{"formula": "Cd2I3Cl", "case": "sheet", "xc": "LDA", "electron affinity (EA) [eV]": 4.26}
{"formula": "orthorhombic IrPtAg2", "sg": "Pmm2, No. 25", "xc": "GGA-PBEsol", "remark": "doubtful: it includes the strain energy of another functional's geometry", "mixing enthalpy with respect to P-6m2 IrAg and P-6m2 PtAg [meV atom⁻¹]": 23.04}
{"formula": "Bi3SbTe6", "case": "Mg_Bi (site 2 of 3) in a sheet, sublattice concentration 1/6", "xc": "r²SCAN", "unit cell dimension a [Å]": 4.331, "unit-cell parameter b [Å]": 7.537, "thickness between the outermost atoms [Å]": 7.589, "mean distance between the dopant and its 6 nearest neighbours [Å]": 3.030, "areal strain based on area per atom [%]": -1.526}
{"formula": "CaBe2As2", "sg": "P-3m1", "case": "(11-20) surface, 7.7 Å film", "xc": "r²SCAN", "average nearest-neighbour interatomic distance [Å]": 2.368, "slab thickness between the outermost nuclei [Å]": 5.975, "minimum interatomic distance [Å]": 2.180}